DFT results

| Formula | Space group | System | Method | Result |
|---|---|---|---|---|
| CoMnO7V2 | C2, No. 5 | +3% uniaxial deformation along [010] | DFT-PBEsol | maximum first-shell O–neighbour separation r_max 2.206 Å; mean transverse strain ε_trans -0.931 % |
| FeLiO4Pd2 | C2/m, No. 12 | +2% (010) biaxial strain | DFT-PBE | maximum first-shell O–neighbour separation r_max 2.052 Å; out-of-plane strain normal to (010) -1.267 % |
| ordered Ta1.5Nb0.5O5 | Amm2, No. 38 | -1.2% (001) biaxial strain | DFT-PBEsol | maximum first-shell O–neighbour separation r_max 1.984 Å; out-of-plane strain normal to (001) 0.832 % |
| CrMnO4 | Cmmm, No. 65 | - | DFT-PBEsol | maximum first-shell O–neighbour separation r_max 1.889 Å |
| CuMnO2 | C2/m | -0.75% uniaxial strain along [010] | DFT-PBEsol | maximum first-shell O–neighbour separation r_max 1.924 Å |